CdS3Zn2 (space group P3m1) was studied in HSE06@PBE, where its calculated smallest direct gap equals 2.559 eV.